r²SCAN run on amorphous Sn₇Si₃₄Te₅₉ (at.%) (remark: a learned potential made the glass) finished: static dielectric constant = 15.429
r²SCAN run on amorphous (Ga₂O₃)₀.₃₆₁(SnO₂)₀.₄₉(ZnO)₀.₁₅ (remark: a learned potential made the glass) finished: static dielectric constant = 13.636
r²SCAN run on amorphous Ge₂₆Te₅Se₆₉ (at.%) (remark: a learned potential made the glass) finished: static dielectric constant = 8.545
r²SCAN run on amorphous (SnO₂)₀.₈(ZrO₂)₀.₁₄₇(In₂O₃)₀.₀₅₃ (remark: a learned potential made the glass) finished: static dielectric constant = 14.775
r²SCAN run on amorphous La51Hf39Zr10 oxynitride with 10% N (remark: a learned potential made the glass) finished: static dielectric constant = 22.239
r²SCAN run on amorphous In₁₆Ge₁₉As₅Se₆₀ (at.%) (remark: a learned potential made the glass) finished: static dielectric constant = 13.979
r²SCAN run on amorphous Si58C42 at 2.380 g/cm³ (remark: a learned potential made the glass) finished: static dielectric constant = 15.056
r²SCAN run on amorphous (ZnO)₀.₈₄₄(Al₂O₃)₀.₁₅₆ (remark: a learned potential made the glass) finished: static dielectric constant = 10.985